Calculated properties

amorphous In-Ga-Zn-O (In:Ga:Zn = 2:1:2), O atom (bonded to 4 In; 3.30 Å from the defect) at an O vacancy holding one H (charge -1; as H on metal; the missing O was bonded to 1 In, 1 Ga and 1 Zn; nearest metals Ga at 1.8 Å, Zn at 1.9 Å, Zn at 2.5 Å, In at 2.7 Å and Ga at 3.6 Å) by LAK on r²SCAN geometries (remark: such values missed their lab check; a learned potential made the glass; it may ionize in a larger cell; metals trap two of the electrons, and in HSE06 such forms are almost never as stable as charge +1) -> oxygen-17 quadrupolar coupling C_Q -2.36 MHz
a-In-Zn-O (cation ratio In:Zn = 5:1), O atom (bonded to 3 In; 3.16 Å from the defect) at an O vacancy (charge 0; the missing O was bonded to 3 In; nearest metals In at 1.6 Å, In at 1.7 Å, In at 2.0 Å and In at 3.8 Å) by HSE06 on r²SCAN geometries (remark: such values missed their lab check; a learned potential made the glass) -> oxygen-17 quadrupolar coupling C_Q 6.19 MHz
amorphous In-Ga-Zn-O (In:Ga:Zn = 2:1:3), O atom (bonded to 1 In, 1 Ga and 1 Zn; 2.83 Å from the defect) at an O vacancy holding two H (charge +2; as one H on metal and a hydroxyl; the missing O was bonded to 2 In and 2 Zn; nearest metals In at 2.1 Å, In at 2.2 Å, Zn at 2.6 Å, Zn at 3.1 Å and Zn at 3.2 Å) by HSE06 on r²SCAN geometries (remark: such values missed their lab check; a learned potential made the glass) -> oxygen-17 quadrupolar coupling C_Q 5.27 MHz
a-Ga-Zn-O (cation ratio Ga:Zn = 1:1), O atom (bonded to 1 Ga and 2 Zn; 3.98 Å from the defect) at an O vacancy (charge +2; the missing O was bonded to 2 Ga and 1 Zn; nearest metals Ga at 1.8 Å, Zn at 2.5 Å, Ga at 2.6 Å, Ga at 2.7 Å and Ga at 3.4 Å) by r2SCAN (remark: such values missed their lab check; a learned potential made the glass; includes a lasting rearrangement of the glass) -> oxygen-17 quadrupolar coupling C_Q -4.52 MHz, EFG asymmetry parameter η 0.88
a-Ga-Zn-O (cation ratio Ga:Zn = 1:5), O atom (bonded to 1 Ga and 2 Zn; to 1 Ga and 3 Zn without the defect; 3.72 Å from the defect) at interstitial H (charge +1; as a hydroxyl; nearest metals Zn at 2.3 Å, Zn at 2.3 Å, Zn at 2.4 Å, Zn at 2.6 Å and Zn at 2.9 Å) by r2SCAN (remark: such values missed their lab check; a learned potential made the glass) -> oxygen-17 quadrupolar coupling C_Q 4.29 MHz, EFG asymmetry parameter η 0.52
a-Ga-Zn-O (cation ratio Ga:Zn = 1:2), O atom (bonded to 1 Ga and 3 Zn at 1.85 to 2.10 Å) (the 3rd highest in coupling of 3 such), sample 7, generated by quenching, no defect introduced by r2SCAN (remark: such values missed their lab check; a learned potential made the glass) -> oxygen-17 quadrupolar coupling C_Q -3.51 MHz, EFG asymmetry parameter η 0.44
amorphous In-Ga-Zn oxide (In:Ga:Zn = 4:1:1), O atom (bonded to 2 In, 1 Ga and 1 Zn; 3.01 Å from the defect) at an O vacancy (charge +2; the missing O was bonded to 4 In; nearest metals In at 2.2 Å, In at 2.4 Å, In at 2.5 Å, In at 2.7 Å and In at 3.6 Å) by LAK on r²SCAN geometries (remark: such values missed their lab check; a learned potential made the glass) -> oxygen-17 quadrupolar coupling C_Q 2.68 MHz
amorphous In-Ga-Zn-O (In:Ga:Zn = 2:3:1), O atom (neighbours Ga at 1.85 Å (which has 5 O), In at 2.09 Å (4 O), In at 2.12 Å (6 O); 3.87 Å from the defect) at interstitial H (charge -1; as H on metal; nearest metals Ga at 1.6 Å, In at 2.0 Å, Zn at 3.0 Å, Ga at 3.1 Å and In at 3.5 Å) by LAK on r²SCAN geometries (remark: such values missed their lab check; a learned potential made the glass; usually not the lowest form at this charge; includes a lasting rearrangement of the glass) -> oxygen-17 quadrupolar coupling C_Q 4.45 MHz, EFG asymmetry parameter η 0.46
amorphous In-Ga-Zn oxide (In:Ga:Zn = 5:1:6), O atom (bonded to 1 In, 1 Ga and 1 Zn at 1.82 to 2.10 Å), defect-free, quenched sample 7 by HSE06 on r²SCAN geometries (remark: such values missed their lab check; a learned potential made the glass) -> oxygen-17 quadrupolar coupling C_Q 4.46 MHz
non-crystalline InGaZnO4 formed by cooling at 270 kelvin per picosecond, O atom (bonded to 1 In and 3 Zn; 3.99 Å from the defect) at an O vacancy with one H 3.5 Å away (charge -1; as H on metal; the missing O was bonded to 1 In and 3 Zn; the metals nearest to the vacant site are In at 1.6 Å, In at 1.8 Å, Zn at 2.0 Å, Zn at 3.6 Å and In at 3.9 Å) by HSE06 on r²SCAN geometries (remark: such values missed their lab check; a learned potential made the glass; metals trap two of the electrons, and in HSE06 such forms are almost never as stable as charge +1; includes a lasting rearrangement of the glass) -> oxygen-17 quadrupolar coupling C_Q 2.20 MHz
amorphous In-Zn oxide (In:Zn = 1:2), O atom (bonded to 2 In and 2 Zn; 2.49 Å from the defect) at an O vacancy with two H 4.1 and 4.2 Å away (charge 0; as two H on metals; the missing O was bonded to 4 In; the metals nearest to the vacant site are In at 2.3 Å, In at 2.6 Å, In at 2.6 Å, In at 2.8 Å and Zn at 3.0 Å) by r2SCAN (remark: such values missed their lab check; a learned potential made the glass) -> oxygen-17 quadrupolar coupling C_Q 2.87 MHz, EFG asymmetry parameter η 0.09
a-In-Ga-O (cation ratio In:Ga = 1:1), O atom (bonded to 1 In and 2 Ga; 3.68 Å from the defect) at an O vacancy (charge 0; the missing O was bonded to 3 In and 1 Ga; nearest metals Ga at 1.6 Å, In at 2.1 Å, In at 2.3 Å, In at 2.6 Å and In at 3.2 Å) by HSE06 on r²SCAN geometries (remark: such values missed their lab check; a learned potential made the glass) -> oxygen-17 quadrupolar coupling C_Q 5.89 MHz